Simulation summary

[PBEsol on rescaled r2SCAN geometries] PtAl [No. 198], freestanding 0.34-nm-thick (110)-oriented thin film, 6-layer slab, Al-terminated on both sides, surface layer 0.65 Å above the next Al/Pt layer before relaxation (remark: this method missed its lab check on elements' work functions): work function = 4.51 eV
[r2SCAN+rVV10] bare TiN(100) slab, reaction [C6H6N]* + MoO2Cl2 → Cl* + [C6H6N]MoO2Cl at a full inhibitor layer of aniline (bound by aniline → C6H6N* + ½ H2; 4.5 per nm²), 1.78 nm² supercell (remark: not checked against measurements; in the adsorbed product the ligand only bridges to the surface): reaction energy (from the separated reactants to the adsorbed products) = -1.74 eV
[PW6B95-D3(BJ)//ωB97X-D3(BJ)] the product complex of the gas-phase ligand exchange Rh(CH2CHCH2)3 + BH3 → RhH(CH2CHCH2)2 + BH2CH2CHCH2, singlet (remark: not checked against measurements): enthalpy at 298 K relative to the separated reactants = -109.6 kJ/mol
[r2SCAN] beta-Ga2O3, N substitutional on O adjacent to interstitial H, charge 0, on the O site with 3 Ga at 1.84 to 1.94 Å, atom: N with 1 H at 1.03 Å and 3 Ga at 1.88 to 1.96 Å, part of the defect: Bader charge of N (ground state) = -1.53 e
[r2SCAN] SiGe (F-43m) with Ga replacing 0.926% of the Ge atoms (2.2×10²⁰ cm⁻³), ordered alloy, periodically repeated neutral dopants, lattice constants fixed at the undoped r2SCAN values, no SOC (remark: not checked against measurements): dopant scattering potential for holes (rms matrix element times cell volume, between states 0.38 Å⁻¹ apart and 0.14 eV from the band edge) = 86 eV Å³
[r2SCAN+rVV10] (Mg, Si)-codoped w-AlN with Mg on 16.7% and Si on 16.7% of cation sites, (0001)-oriented film at 0% biaxial strain, single Al32Mg8Si8N48 special quasirandom structure, monodomain: clamped-ion piezoelectric constant e33 = -0.42 C/m², internal-strain part of the piezoelectric constant e33 = 1.86 C/m², clamped-ion elastic constant C33 = 466 GPa
[PBEsol ΔSCF on HSE06 geometries] La-doped HfO2/SiO2 on Si(001), Si atom (bonded to 1 H at 1.48 Å and 3 Si at 2.33 to 2.41 Å; 0.6 Å into the Si from the Si/SiO2 interface at the channel's upper face) in a stack (remark: atoms' shifts narrowly missed their lab check; one small model of the interface; the frozen core made Si's shifts 12% too large in test molecules): core-level Si 2p binding-energy shift (relative to the mean line inside the Si) = -0.02 eV, initial-state part of the Si 2p shift (relative to the mean line inside the Si) = -0.24 eV, final-state (screening) part of the Si 2p shift (relative to the mean line inside the Si) = 0.22 eV
[HSE06] C substituting for O in free-standing monolayer SnO (remark: a lower bound, as the guest's own compounds aren't counted; not checked against measurements): formation energy when neutral (Sn-rich, with C from graphite) = 4.51 eV, formation energy when neutral (O-rich, with C from graphite) = 6.86 eV